DFT results

* otherwise clean GaN(101̄0) surface, reaction NH3(g) + CH3* → NH2* + CH4(g) (exchange with a surface group; the molecule's H atom bonds to the surface group's C atom, and the rest of the molecule stays on the surface) at a surface Ga atom, N-H at a neighbouring site, 1.32 nm² periodic surface cell: r2SCAN+rVV10 zero-point correction to the adsorption energy before reaction 0.13 eV, zero-point correction to the reaction energy (from the separated reactants to the separated products) 0.00 eV
* α-cristobalite SiO₂(101) surface with 4.9 single silanol groups/nm², reaction O-GaMe2* + MeNH2 → O-GaMe(NHMe)* + CH4 (co-reactant's ligand exchange; following O-H* + GaMe3 → O-GaMe2* + CH4; the grafted Ga is bonded to one O and one OH of the surface), simulation cell of area 1.63 nm²: r2SCAN+rVV10 (remark: includes a rearrangement of the surface) zero-point correction to the adsorption energy before reaction 0.05 eV